{"formula": "In2Ga2SeTe3", "sg": "P3m1", "xc": "r²SCAN0", "theoretical largest gap near EF [eV]": 1.391, "theoretical ε(lowest unoccupied) − ε(highest occupied) [eV]": 1.391}
{"formula": "YPdAuAg(100) slab", "sg": "I-4m2", "case": "8.3 Å thick layer", "xc": "HSE06 hybrid DFT", "remark": "doubtful: it includes the strain energy of another functional's geometry", "γ_surf [J m-2]": 1.09}